Simulation summary

1. CH<sub>3</sub>CHCH<sub>2</sub>N(CH<sub>3</sub>)CH<sub>3</sub>* → CH<sub>3</sub>N(CH<sub>3</sub>)CH<sub>2</sub>CHCH<sub>2</sub>* + H* step on the (101) face of Al/Cu-terminated θ-CuAl<sub>2</sub>: rev-vdW-DF2 (remark: this method missed its lab check) activation barrier from the adsorbed reactant 1.48 eV
2. hexagonal tantalum diboride [P6/mmm, #191], bound F–vacancy pair, with the vacancy on the Ta site,, F next to 1 B, host B displaced off the lattice sites, including the vacancy's formation, F taken from F2 gas, removed Ta referred to the pure element: r²SCAN+rVV10 on rescaled r²SCAN geometries (remark: not checked against measurements; the real crystal is probably full of vacancies, unlike this ideal one) solution energy (without zero-point energy) -0.30 eV, solution energy (with zero-point energy from r2SCAN) -0.24 eV
3. MoSi2 [I4/mmm], Os migration by the vacancy mechanism, on Mo's site, paired with a vacancy of Mo, rich limits set by the pure elements or spontaneous vacancies, ignoring other compounds: PBEsol on r²SCAN geometries (remark: the same calculation in r2SCAN missed its lab check; may not be converged with the cell's size; an upper bound; diffusion in real samples may be far faster) activation energy of diffusion with equilibrium vacancies (Mo-rich) 9.87 eV, activation energy of diffusion with equilibrium vacancies (Si-rich) 8.07 eV
4. TiSi2 [Cmcm], cleavage on the (011) plane, C49 structure, axes a < c < b, a corrugated cut whose sides interlock by 0.40 Å, with Si outermost on both sides: DFT (r2SCAN) (remark: not checked against measurements; this cut was chosen for its relaxed work, and a flat one may break fewer bonds) rigid work of separation (both faces together, unrelaxed) 3.70 J/m², peak traction (in rigid separation) 33.7 GPa, opening at the peak traction 0.6 Å, rigid work of separation per broken bond 0.63 eV